Simulation summary

GeSb₂Te₄ (I4̄m2, #119) by r2SCAN => formation energy 0.0 eV/atom [lab value: GeSb2Te4 (phase not stated): formation enthalpy -92 kJ/mol]
WCoCu (I4mm, #107) by PBEsol => formation energy 0.2 eV/atom
Ca₃V₂O₇ (I4/mmm, #139) by r2SCAN => formation energy -3.1 eV/atom
CrFe₅Al₂ (I4/mmm, #139) by r2SCAN (remark: doubtful: it relaxed to a cell whose proportions differ from the given one's by over 8%) => formation energy 0.0 eV/atom
CoPdZrSi2 (F222), F222 order by PBEsol => formation energy -0.8 eV/atom
InGa₃Al₃Sb₇ (R3m, #160) by r2SCAN+D3(BJ)-ATM+SOC (remark: doubtful: it includes the strain energy of another functional's geometry) => formation energy -0.2 eV/atom
Rb₃K₂LiP₂ (R3̄m, #166) by PBEsol => formation energy -0.3 eV/atom
Na2LaSbSe4 (P2/m) by r2SCAN => formation energy -1.4 eV/atom
MoCr₂C (Cmcm, #63) by WC (remark: doubtful: it includes the strain energy of another functional's geometry) => formation energy -0.1 eV/atom
Cd₂Cu₄S₅Se (P3m1, #156) by PBEsol => formation energy -0.3 eV/atom
Hg4Mg3Se2Te5 (R3m) by PBEsol => formation energy -0.5 eV/atom
2H-NbS2 (P63/mmc) by LDA => formation energy -1.2 eV/atom [lab value: NbS2 (phase not stated): formation enthalpy -356 kJ/mol, or -1.23 eV/atom (298.15 K)]
MoAu₈ (I4/mmm, #139) by r2SCAN (remark: doubtful: it includes the strain energy of another functional's geometry) => formation energy 0.2 eV/atom
CsMg2Cd2As3 (Pmmm) by PBEsol => formation energy -0.5 eV/atom
MgSnO₂ (Imma, #74) by rVV10 => formation energy -1.9 eV/atom
Sc₂Ti₂MoAl₃ (I4̄m2, #119) by PET-OMat-S (machine-learned potential) => formation energy -0.3 eV/atom
W₂TiMoSe₈ (Pmm2, #25) by rev-vdW-DF2 => formation energy -0.7 eV/atom
MoCu₃ (Pmmm, #47) by PBEsol => formation energy 0.2 eV/atom
Sr₂ZrSnO₆ (Fm3̄m, #225) by PBEsol => formation energy -2.8 eV/atom
BiO₂ (C2/c, #15) by PBEsol => formation energy -1.1 eV/atom
Zn3Y2O6 (R3m) by MACE-MPA-0 (machine-learned potential) => formation energy -2.4 eV/atom
Li2InGaS4 (I-42m) by r2SCAN => formation energy -1.2 eV/atom
MgZnSn₂P₄O₁₆ (C2/m, #12) by SevenNet-0 (machine-learned potential) => formation energy -2.1 eV/atom
PdCuSn (P4/nmm, #129) by r2SCAN => formation energy -0.2 eV/atom
Ba₂Pt₂Au₂BiAsSb₂ (Pm, #6) by TPSS (remark: doubtful: it includes the strain energy of another functional's geometry) => formation energy -0.7 eV/atom
MnFe₈Pt₃ (P2/m, #10) by r2SCAN (remark: not the ground state; doubtful: it relaxed to a cell whose proportions differ from the given one's by over 8%) => formation energy -0.2 eV/atom
HfZrTaNbSn₂ (Aem2, #39) by rev-vdW-DF2 (remark: doubtful: it includes the strain energy of another functional's geometry) => formation energy -0.3 eV/atom
PdB₂SiO₆ (R3̄, #148) by PBEsol => formation energy -2.0 eV/atom
Nb2Mn3Al (P4/mmm) by PET-OMat-S (machine-learned potential) => formation energy -0.2 eV/atom
Ge₆TiTe₈ (R3̄, #148) by rev-vdW-DF2 => formation energy -0.1 eV/atom
MgCoPd₂B (P4/mmm, #123) by PET-OMat-S (machine-learned potential) => formation energy -0.3 eV/atom
W₂TiSe₆ (P6̄m2, #187) by LAK (remark: doubtful: it includes the strain energy of another functional's geometry) => formation energy -0.7 eV/atom